Crystal & Case & Method & Remark & Fermi contact term for ⁶⁹Ga [MHz] & Ga-69 dipolar hyperfine constant A$_{dip}$ (A∥ = A$_{iso}$ + 2A_dip) [MHz] \\
\hline
beta-Ga$_{2}$O$_{3}$ & N-N pair (N$_\text{O}$–N$_\text{O}$), charge +1, spin 1/2, on the O site with 3 Ga at a mean 1.87 Å and the O site with 3 Ga at a mean 1.87 Å, about C2h symmetry, nucleus: Ga with 3 O at 1.82 to 1.87 Å and 1 N at 1.97 Å, 1.97 Å from the atom with the most spin, mean of 4 alike & r²SCAN on HSE06 geometries & this charge is never the stable one; the isotropic part lacks core polarization; in a test radical the isotropic part was over 25% off the all-electron value & -15.7 & 5.70 \\
wurtzite GaN & Zn atom occupying a Ga lattice site, charge 0, spin 1/2, about Cs symmetry, nucleus: Ga with 4 N at 1.93 to 1.95 Å, 1.95 Å from the atom with the most spin & DFT-HSE06 & the isotropic part lacks core polarization & -85.4 & 1.28 \\